Computed values

HSE06 ΔSCF on r2SCAN geometries gives an O atom (neighbours Ga at 1.81 Å (which has 4 O), Zn at 2.05 Å (4 O), In at 2.16 Å (6 O)) in amorphous In-Ga-Zn oxide (In:Ga:Zn = 2:1:3) (defect-free, quenched sample 5) (remark: not checked against measurements; a learned potential made the glass) an oxygen 1s core-level binding energy minus its mean value in the film without defects of -0.19 eV.
LAK ΔSCF on r2SCAN geometries predicts that an O atom (neighbours Ga at 1.99 Å (which has 5 O), In at 2.15 Å (5 O), In at 2.22 Å (6 O), In at 2.23 Å (5 O); 2.49 Å from the defect) at an O vacancy holding one H (charge +1; as H on metal; the missing O was bonded to 4 In; nearest metals In at 2.0 Å, In at 2.2 Å, In at 2.3 Å, In at 2.6 Å and In at 3.6 Å) in amorphous In-Ga oxide (In:Ga = 2:1) (remark: not checked against measurements; a learned potential made the glass; without the cell's charged background, about 0.2 eV higher per unit of positive charge) has an oxygen 1s core-level binding energy minus its mean value in the film without defects of 0.28 eV.
HSE06 ΔSCF gives an O atom (bonded to 2 Si at 1.61 to 1.63 Å with an angle of 142°; 2.1 Å from the defect's centre; 5.5 Å into the amorphous SiO2 from the other interface) at a Si dangling bond (backed by three O) with added Cl (charge 0; 5.7 Å into the amorphous SiO2 from the interface) in a stack of nitrided SiO2/Si(001) (remark: atoms' shifts narrowly missed their lab check; one small model of the interface) a ΔEB(O 1s) referenced to the average line position inside the a-SiO2 layer without the defect of 0.39 eV.
HSE06 ΔSCF on r2SCAN geometries gives a hydroxyl's O at interstitial H (charge -1; with two electrons trapped on metals) in amorphous In-Ga-Zn-O (In:Ga:Zn = 1:1:2) (remark: a learned potential made the glass; without the cell's charged background, about 0.2 eV higher per unit of positive charge; most sites may ionize in a larger cell; some sites aren't minima in HSE06; most sites include a lasting rearrangement of the glass; most sites are probably less stable than at charge +1) a ΔEB(O 1s) averaged over the 12 sites with a first coordination shell of 1 In and 2 Zn, measured from the mean O value in the film without defects of 0.91 eV and an O 1s core-level shift (CLS) averaged over the 4 sites with 3 Zn as bonded neighbours and referenced to the mean O binding energy in the defect-free film of 0.81 eV.
HSE06 ΔSCF on r2SCAN geometries predicts that an O atom (neighbours Ga at 1.85 Å (which has 4 O), Ga at 1.85 Å (4 O), Zn at 1.99 Å (5 O)) in amorphous Ga-Zn oxide (Ga:Zn = 5:1) (defect-free, quenched sample 6) (remark: not checked against measurements; a learned potential made the glass) has an oxygen 1s core-level binding energy minus its mean value in the film without defects of 0.01 eV.
r2SCAN ΔSCF on HSE06 geometries gives an O atom (bonded to 1 Si at 1.63 Å and 1 Zr at 1.94 Å with an angle of 130°; 3.1 Å from the defect's centre; 2.2 Å into the amorphous SiO2 from the SiO2/Hf0.5Zr0.5O2 interface nearest the channel's lower face) at interstitial H (charge -1; 2.5 Å into the amorphous SiO2 from the SiO2/Hf0.5Zr0.5O2 interface nearest the channel's lower face) in a stack of Hf0.5Zr0.5O2/SiO2 on Si(001) (remark: atoms' shifts narrowly missed their lab check; one small model of the interface; atoms move off their sites; a final state kept from drawing electrons into an empty level) a ΔBE of O 1s (reference: mean line inside the a-SiO2 on top of the channel, defect absent) of -1.47 eV.
HSE06 ΔSCF predicts that an O atom (bonded to 3 Al at 1.75 to 1.87 Å; 3.7 Å from the defect's centre; 1.7 Å into the amorphous Al2O3 from the interface) at an O vacancy (charge 0; 3.0 Å into the amorphous Al2O3 from the interface) in a stack of amorphous ZrO2 on amorphous Al2O3 (remark: atoms' shifts narrowly missed their lab check; one small model of the interface; includes this model's interface dipole) has a ΔEB(O 1s) referenced to the average line position inside the a-ZrO2 layer without the defect of 1.12 eV.
PBEsol ΔSCF on r2SCAN+rVV10 geometries gives an O atom (bonded to H and C; donating an H bond to N) of intact adsorbed hexafluoroacetylacetone (enol) on bare AlN(10-10) surface (surface coverage 1.08 nm⁻²) (remark: not checked against measurements; at best metastable, as a reacted form is lower) an O 1s XPS binding-energy shift w.r.t. O bonded to H and C in gas-phase 1,1,1,5,5,5-hexafluoro-2,4-pentanedione (Hhfac) of -3.20 eV.
HSE06 ΔSCF on r2SCAN geometries gives an O atom (neighbours Zn at 1.98 Å (which has 4 O), Zn at 1.98 Å (3 O), Zn at 2.08 Å (6 O), In at 2.23 Å (6 O); 2.5 Å from the defect) at an O vacancy holding one H (charge -1; as H on metal; the missing O was bonded to 1 In and 3 Zn; nearest metals Zn at 2.2 Å, Zn at 2.2 Å, Zn at 2.2 Å, In at 2.3 Å and Zn at 2.7 Å) in indium zinc oxide (amorphous, 1 In per 1 Zn) (remark: not checked against measurements; a learned potential made the glass; it may ionize in a larger cell; metals trap two of the electrons, and in HSE06 such forms are almost never as stable as charge +1; without the cell's charged background, about 0.2 eV higher per unit of positive charge) an oxygen 1s core-level binding energy minus its mean value in the film without defects of -0.07 eV.
HSE06 ΔSCF on r2SCAN+rVV10 geometries predicts that an O atom (in C5H10O2; bonded to C, and to Si of the surface) of reacted tBuCOOH (turned into C6H13O2 (with CH3 from the slab, on Si)) on amorphous SiO2 with 2.1 OSiMe3 and 2.1 OH per nm² (coverage 0.69 per nm²) (remark: not checked against measurements; one small patch, and a learned potential made the glass; the surface is metastable, as it has a lower form; other products may be lower) has a core-level O 1s binding-energy shift (relative to O bonded to C in gaseous tBuCOOH) of -1.52 eV.
HSE06 ΔSCF gives an O atom (bonded to 1 C at 1.47 Å and 1 Si at 1.65 Å with an angle of 128°; 5.0 Å from the defect's centre; 1.2 Å into the amorphous SiO2 from the interface) at an O vacancy (charge 0; 0.3 Å into the amorphous SiO2 from the interface) in a stack of SiO2 on 4H-SiC(1-100) (remark: atoms' shifts narrowly missed their lab check; one small model of the interface) a defect-induced shift in the O 1s binding energy of the same atom of 0.03 eV.
r2SCAN ΔSCF predicts that an O atom (of a hydroxyl; neighbours Zn at 2.00 Å (which has 4 O), Ga at 2.14 Å (5 O), In at 2.46 Å (6 O); H at 0.970 Å; 0.97 Å from the defect) at interstitial H (charge -1; as a hydroxyl; nearest metals Zn at 2.7 Å, Ga at 2.7 Å, Ga at 2.9 Å, In at 2.9 Å and Ga at 3.2 Å) in amorphous In-Ga-Zn-O (In:Ga:Zn = 1:3:2) (remark: a learned potential made the glass; metals trap two of the electrons, and in HSE06 such forms are almost never as stable as charge +1; without the cell's charged background, about 0.2 eV higher per unit of positive charge) has an oxygen 1s core-level binding energy minus its mean value in the film without defects of 0.92 eV.
HSE06 ΔSCF on r2SCAN+rVV10 geometries predicts that an O atom (in CHO2; bonded to C; accepting an H bond from O) of reacted HCOOH (split into CHO2 (on Ga) and H (on O)) on hydroxylated β-Ga2O3(010), with 5.8 terminal OH and 5.8 bridging OH per nm² (coverage 0.73 per nm²) (remark: not checked against measurements; other products may be lower) has an O 1s core-electron binding energy shift (ΔCEBE) relative to O bound to C in an isolated HCOOH molecule of -1.75 eV.
HSE06 ΔSCF on r2SCAN geometries predicts that an O atom (neighbours Ga at 1.86 Å (which has 4 O), In at 2.12 Å (6 O), In at 2.30 Å (6 O), Zn at 2.39 Å (5 O)) in amorphous In-Ga-Zn-O (In:Ga:Zn = 2:3:1) (pristine, quenched model 4) (remark: not checked against measurements; a learned potential made the glass) has an oxygen 1s core-level binding energy minus its mean value in the film without defects of -0.63 eV.
LAK ΔSCF on r2SCAN geometries predicts that an O atom (neighbours Zn at 1.92 Å (which has 4 O), Zn at 2.02 Å (4 O), Zn at 2.05 Å (3 O), In at 2.23 Å (5 O); 2.67 Å from the defect) at interstitial H (charge -1; as H on metal; nearest metals Zn at 1.7 Å, In at 2.1 Å, In at 3.0 Å, Zn at 3.3 Å and In at 3.9 Å) in indium zinc oxide (amorphous, 2 In per 1 Zn) (remark: not checked against measurements; a learned potential made the glass; usually not the lowest form at this charge; without the cell's charged background, about 0.2 eV higher per unit of positive charge) has an oxygen 1s core-level binding energy minus its mean value in the film without defects of -0.45 eV.
HSE06 ΔSCF gives an O atom (bonded to 3 Al at 1.77 to 1.84 Å; 3.1 Å from the defect's centre; 3.4 Å into the amorphous Al2O3 from the interface) at an O vacancy (charge 0; 1.2 Å into the amorphous Al2O3 from the interface) in a stack of all-amorphous Al2O3-on-InGa3Zn2O8 stack (remark: atoms' shifts narrowly missed their lab check; one small model of the interface; includes a wider rearrangement of the stack; atoms move off their sites) a ΔEB(O 1s) referenced to the average line position inside the a-Al2O3 layer without the defect of 0.05 eV.